{"formula": "monoclinic Y2PtZn5", "sg": "P21/m, No. 11", "case": "neutral Zn on the Pt site, periodic cell with 32 atoms", "xc": "GGA-PBEsol", "average DOS within approximately ±0.4 eV of the Fermi level [states/eV per atom]": 0.509}